| crystal | case | method | remark | electronic energy of the reactant complex relative to the separated reactants [kJ/mol] | electronic energy of the first transition state relative to the separated reactants (Si-O forms) [kJ/mol] | electronic energy of the first intermediate relative to the separated reactants (adduct) [kJ/mol] | electronic energy of the second transition state relative to the separated reactants (H transfer) [kJ/mol] | electronic energy of the second intermediate relative to the separated reactants (adduct) [kJ/mol] | electronic energy of the third transition state relative to the separated reactants (H transfer) [kJ/mol] |
|---|---|---|---|---|---|---|---|---|---|
| the aqueous cleavage of the Si-O bond of Si(NH2)(OH)2-OSiH3 (a cluster model of silicon oxynitride) by acid hydrolysis with H3O⁺ | 3 further explicit waters, etchant at 1 mol/L, associative path | ωB97M-V/SMD//B3LYP-D4 | this method missed its lab check | -81.8 | -80.1 | -92.7 | -76.5 | -77.0 | -57.8 |